Calculated properties

tetragonal Mg₄RhAg (P4/mmm) / r²SCAN / formation energy: -0.3 eV/atom
cubic Li₂CdIn (F4̄3m) / AM05 / formation energy: -0.3 eV/atom
AlB2-type MnB₂ (P6/mmm) / rev-vdW-DF2 (remark: doubtful: it includes the strain energy of another functional's geometry) / formation energy: -0.3 eV/atom; vs observed: formation enthalpy -94.14 kJ/mol (298 K)
tetragonal Rb₅NaSOTe (P4mm) / r²SCAN / formation energy: -1.1 eV/atom
orthorhombic Cs₂MgIBr₃ (Immm) / vdW-DF-C09 / formation energy: -2.0 eV/atom
orthorhombic In₃BP₃Sb (Amm2) / HSE / formation energy: -0.1 eV/atom
orthorhombic ordered Si₀.₅Ge₀.₁₂₅Sn₀.₃₇₅ (Amm2) / rev-vdW-DF2 (remark: doubtful: it includes the strain energy of another functional's geometry) / formation energy: 0.1 eV/atom
hexagonal BaCdSe₂ (P6₃/mmc) / SG4 / formation energy: -1.2 eV/atom
cubic CuSn₂ (Fm3̄m) / rMS-RPBEl (remark: doubtful: it includes the strain energy of another functional's geometry) / formation energy: 0.0 eV/atom
AlFeB2O6 (R-3) / GGA-PBEsol (remark: not the ground state) / formation energy: -2.3 eV/atom
tetragonal KTlH₂Br₄ (I422) / PET-MAD-S 1.6 (machine-learned potential) / formation energy: -1.0 eV/atom
tetragonal La₂Sc₂Sn₂N (I4/mmm) / PET-MAD-S 1.6 (machine-learned potential) / formation energy: -1.3 eV/atom
MgCd3Se3Te (P3m1) / GGA-PBEsol / formation energy: -0.7 eV/atom
cubic SrGeF₆ (Fm3̄m) / GGA-PBEsol / formation energy: -3.1 eV/atom
γ-InSe (R3m) / RPA@r²SCAN / formation energy: -0.6 eV/atom; vs observed: formation enthalpy -118 kJ/mol (rhombohedral, 298 K)
orthorhombic ordered Hf₀.₇₅Ti₀.₂₅C (Pmmm) / PET-OMat-S (machine-learned potential) / formation energy: -0.9 eV/atom